Computed values

Calculations on gaseous Y(vinyl)Cl2 (name: dichloro(vinyl)yttrium) with binary-encounter-Bethe (BEB) theory on G0W0 levels//ωB97X-D3(BJ) (remark: not checked against measurements) yield a total electron-impact ionization cross section at 100 eV of 15.9 Å², a total electron-impact ionization cross section at 200 eV of 12.2 Å², a total electron-impact ionization cross section at 500 eV of 7.02 Å² and a total electron-impact ionization cross section at 1000 eV of 4.22 Å².